cadmium zinc selenide (Cd2ZnSe3) in P3m1, trigonal by HSE06 hybrid DFT -> a-axis lattice constant 4.233 angstrom, c-axis lattice parameter 10.44 angstrom, crystal density 5.403 g/cm^3, avg. NN distance r_NN 2.562 angstrom, shortest interatomic distance d_min 2.463 angstrom
intermetallic V3Cr2Al2 in R-3m, rhombohedral by r2SCAN meta-GGA (remark: doubtful) -> a-axis lattice constant 4.264 angstrom, c-axis lattice parameter 18.30 angstrom, crystal density 5.372 g/cm^3, avg. NN distance r_NN 2.514 angstrom, shortest interatomic distance d_min 2.453 angstrom
vanadium aluminum carbide MAX phase in P63/mmc, hexagonal, bromine-on-carbon substitution, 1 out of 8 by r2SCAN meta-GGA -> a-axis lattice constant 2.920 angstrom, c-axis lattice parameter 13.42 angstrom, average of the 6 shortest interatomic distances from the doping site 2.345 angstrom, relative change in volume per atom 4.782 %
magnesium cobalt tungsten oxide (Mg2CoWO6) in R3, rhombohedral, silver-on-magnesium substitution (site 1 of 2), 1 out of 8 by r2SCAN meta-GGA -> a-axis lattice constant 5.166 angstrom, c-axis lattice parameter 13.83 angstrom, average of the 6 shortest interatomic distances from the doping site 2.515 angstrom, relative change in volume per atom 1.319 %
hafnium iron nitride (Hf3FeN) in Cmcm, orthorhombic by r2SCAN meta-GGA -> a-axis lattice constant 3.219 angstrom, unit cell dimension b 11.10 angstrom, c-axis lattice parameter 8.628 angstrom
stannite Cu2ZnSiTe4 in I-42m, tetragonal, sulfur-on-tellurium substitution, 1 out of 16 by r2SCAN meta-GGA -> a-axis lattice constant 5.940 angstrom, c-axis lattice parameter 11.78 angstrom, average of the 4 shortest interatomic distances from the doping site 2.327 angstrom, relative change in volume per atom -2.271 %
titanium zinc antimonide (Ti2ZnSb3) in P-4m2, tetragonal by r2SCAN meta-GGA -> a-axis lattice constant 3.827 angstrom, c-axis lattice parameter 8.274 angstrom
calcium copper fluoride (CaCuF5) in C2/c, monoclinic, oxygen-on-fluorine substitution (site 1 of 3), 10% O substitution by r2SCAN meta-GGA (remark: not the ground state) -> a-axis lattice constant 8.931 angstrom, unit cell dimension b 6.437 angstrom, c-axis lattice parameter 7.485 angstrom, average of the 2 shortest interatomic distances from the doping site 1.927 angstrom, relative change in volume per atom 0.959 %
intermetallic Ru3Rh in P63/mmc, hexagonal, platinum-on-ruthenium substitution, 1 out of 18 by r2SCAN meta-GGA -> a-axis lattice constant 5.414 angstrom, c-axis lattice parameter 4.287 angstrom, average of the 12 shortest interatomic distances from the doping site 2.703 angstrom, relative change in volume per atom 0.563 %
Sr3Ni4Ge4 in I-43m by r2SCAN meta-GGA -> a-axis lattice constant 7.489 angstrom
alpha-quartz germania in P3121, trigonal, vanadium-on-germanium substitution, 1 out of 9 by HSE06 hybrid DFT -> a-axis lattice constant 5.108 angstrom, c-axis lattice parameter 5.692 angstrom, average of the 4 shortest interatomic distances from the doping site 1.772 angstrom, relative change in volume per atom 2.065 %
ordered WS0.25Te1.75 in P3m1, trigonal, arsenic-on-tellurium substitution (site 1 of 7), 1 out of 28 by r²SCAN+rVV10 -> a-axis lattice constant 3.482 angstrom, c-axis lattice parameter 27.92 angstrom, average of the 3 shortest interatomic distances from the doping site 2.535 angstrom, relative change in volume per atom -0.652 %
LiMoOsAl in F-43m by r2SCAN meta-GGA -> a-axis lattice constant 6.039 angstrom
germanium monoxide (GeO) in Imm2, orthorhombic by r²SCAN+rVV10 -> a-axis lattice constant 2.956 angstrom, unit cell dimension b 12.97 angstrom, c-axis lattice parameter 4.137 angstrom, crystal density 3.711 g/cm^3, avg. NN distance r_NN 1.934 angstrom, mean interlayer distance 6.486 angstrom
intermetallic Fe3Co3PdNi9 in Pm, monoclinic by r2SCAN meta-GGA -> a-axis lattice constant 7.035 angstrom, unit cell dimension b 3.537 angstrom, c-axis lattice parameter 7.150 angstrom
vanadium molybdenum antimonide (VMoSb4) in Cm, monoclinic, arsenic-on-antimony substitution (next to 2 Mo, 3 Sb and 1 V), 1 out of 24 by r2SCAN meta-GGA -> a-axis lattice constant 10.01 angstrom, unit cell dimension b 3.611 angstrom, c-axis lattice parameter 8.087 angstrom, average of the 6 shortest interatomic distances from the doping site 2.751 angstrom, relative change in volume per atom -1.033 %
titanium molybdenum carbide (Ti3MoC4) in I4/mmm, tetragonal by r2SCAN meta-GGA -> a-axis lattice constant 4.317 angstrom, c-axis lattice parameter 8.676 angstrom, crystal density 5.906 g/cm^3, avg. NN distance r_NN 2.152 angstrom, shortest interatomic distance d_min 2.141 angstrom
Ti4Cu2O in Fd-3m, Zr substituting for Ti (6-fold site), 1 in 16 by r2SCAN meta-GGA -> a-axis lattice constant 11.46 angstrom, average of the 6 shortest interatomic distances from the doping site 2.566 angstrom, relative change in volume per atom 1.798 %
cadmium mercury zinc selenide (Cd2HgZnSe4) in Amm2, orthorhombic, indium-on-cadmium substitution, 1 out of 8 by r2SCAN meta-GGA -> a-axis lattice constant 4.274 angstrom, unit cell dimension b 8.574 angstrom, c-axis lattice parameter 12.10 angstrom, average of the 4 shortest interatomic distances from the doping site 2.647 angstrom, relative change in volume per atom 1.236 %
hafnium tungsten molybdenum silicide (HfW2MoSi8) in Fmmm, orthorhombic, germanium-on-silicon substitution (next to 1 Mo, 5 Si and 4 W), 1 out of 16 by r2SCAN meta-GGA -> a-axis lattice constant 6.489 angstrom, unit cell dimension b 6.493 angstrom, c-axis lattice parameter 16.03 angstrom, average of the 10 shortest interatomic distances from the doping site 2.674 angstrom, relative change in volume per atom 0.763 %
TiSi4C5 in Imm2, orthorhombic by HSE06 hybrid DFT -> a-axis lattice constant 3.110 angstrom, unit cell dimension b 15.74 angstrom, c-axis lattice parameter 4.416 angstrom
platinum silicide (PtSi2) in Fm-3m, cubic by r2SCAN meta-GGA -> a-axis lattice constant 5.764 angstrom, crystal density 8.713 g/cm^3, avg. NN distance r_NN 2.496 angstrom, mean separation ⟨d⟩ between platinum and its 8 closest neighbors 2.496 angstrom
hafnium zirconium tin sulfide (HfZrSn2S8) in C2/m, monoclinic by r2SCAN meta-GGA -> a-axis lattice constant 12.83 angstrom, unit cell dimension b 7.347 angstrom, c-axis lattice parameter 7.350 angstrom
intermetallic Y3Ru2Au in P4/mmm, tetragonal, cadmium-on-gold substitution, 1 out of 4 by r2SCAN meta-GGA -> a-axis lattice constant 3.432 angstrom, c-axis lattice parameter 10.65 angstrom, average of the 14 shortest interatomic distances from the doping site 3.290 angstrom, relative change in volume per atom 0.947 %
intermetallic NbRhCu4 in F-43m, cubic, hafnium-on-niobium substitution, 1 out of 4 by r2SCAN meta-GGA -> a-axis lattice constant 6.743 angstrom, average of the 16 shortest interatomic distances from the doping site 2.844 angstrom, relative change in volume per atom 0.722 %
zirconium platinum germanide (ZrPt7Ge2) in I4/mmm, tetragonal by r2SCAN meta-GGA -> a-axis lattice constant 4.028 angstrom, c-axis lattice parameter 20.28 angstrom, crystal density 16.17 g/cm^3, avg. NN distance r_NN 2.592 angstrom, shortest interatomic distance d_min 2.529 angstrom
LiCu2TaSe4 in P-42m by r2SCAN meta-GGA -> a-axis lattice constant 5.660 angstrom, c-axis lattice parameter 6.253 angstrom
intermetallic W4CoCuAl10 in P4/mmm, tetragonal, molybdenum-on-tungsten substitution (next to 8 Al and 4 Co), 6.25% Mo substitution by r2SCAN meta-GGA -> a-axis lattice constant 3.758 angstrom, c-axis lattice parameter 16.38 angstrom, average of the 12 shortest interatomic distances from the doping site 2.700 angstrom, relative change in volume per atom 0.017 %
BaRuAsF in P4/nmm by r2SCAN meta-GGA -> a-axis lattice constant 4.201 angstrom, c-axis lattice parameter 9.312 angstrom, crystal density 6.715 g/cm^3, avg. NN distance r_NN 2.530 angstrom, mean separation ⟨d⟩ between arsenic and its 4 closest neighbors 2.437 angstrom
scandium nickel antimonide (ScNi2Sb) in P63/mmc, hexagonal by r2SCAN meta-GGA -> a-axis lattice constant 4.194 angstrom, c-axis lattice parameter 8.233 angstrom, crystal density 7.521 g/cm^3, avg. NN distance r_NN 2.590 angstrom, shortest interatomic distance d_min 2.535 angstrom
CoPt2 in I4/mmm by r2SCAN meta-GGA -> a-axis lattice constant 2.709 angstrom, c-axis lattice parameter 11.46 angstrom, crystal density 17.73 g/cm^3, avg. NN distance r_NN 2.632 angstrom, shortest interatomic distance d_min 2.632 angstrom
Mg5ZnO6 in R32, H substituting for O (site 1 of 3), 1 in 24 by r2SCAN meta-GGA -> a-axis lattice constant 6.063 angstrom, c-axis lattice parameter 12.67 angstrom, average of the 5 shortest interatomic distances from the doping site 2.174 angstrom, relative change in volume per atom 1.460 %